Simulation summary

## α-Sr2VO4 (I4/mmm), (001) surface, 12.8 Å film
DFT-PBE results
magnetization M: 0.11 μB/atom

## iron(II) chromate, two-dimensional crystal
DFT-PBEsol results
magnetization M: 0.67 μB/atom

## β-manganese pyrovanadate(010) (C2/m, No. 12), 8.5 Å thick film
DFT-r2SCAN results
magnetization M: 0.91 μB/atom

## Cu2Sb-type manganese aluminum germanide(100) (P4/nmm, No. 129), 5.8 Å thick film
DFT-PBEsol results
magnetization M: 0.75 μB/atom

## β-H2NiO2, two-dimensional crystal, thickness 1 layer
DFT-HSE06 results
magnetization M: 0.40 μB/atom

## trigonal Fe2Ni(0001) (P-3m1, No. 164), 12.1 Å thick film
DFT-PBEsol results
magnetization M: 2.03 μB/atom

## orthorhombic PdNi3(110) (Pmmm, No. 47), 8.3 Å thick film
DFT-PBEsol results
magnetization M: 0.60 μB/atom

## β-FeB (Pnma), (001) surface, 8.0 Å film
DFT-PBE results
magnetization M: 0.90 μB/atom

## trigonal MnHgSSe(11-20) (P3m1, No. 156), 8.3 Å thick film
DFT-PBEsol results
magnetization M: 1.25 μB/atom

## trigonal RuCo2(0001) (P-3m1, No. 164), 6.1 Å thick film
DFT (LDA) results
remark: not the ground state
magnetization M: 0.79 μB/atom

## cubic Ru2FePb(110) (Fm-3m, No. 225), 11.0 Å thick film
DFT (LDA) results
magnetization M: 0.90 μB/atom

## trigonal TiCrSe2 (P-3m1, No. 164)
DFT (LDA) results
magnetization M: 0.77 μB/atom

## orthorhombic Na2CuO2 (Immm, No. 71)
DFT-PBEsol results
magnetization M: 0.15 μB/atom

## VSn3S8 (P-3m1), sheet, 2 layers
DFT (LDA) results
magnetization M: 0.07 μB/atom

## orthorhombic Fe4Pt5Ni7 (Cmm2, No. 35)
DFT-r2SCAN results
magnetization M: 1.29 μB/atom

## tetragonal Mn2PtNi9 (P4/mmm, No. 123)
DFT-PBE results
magnetization M: 1.04 μB/atom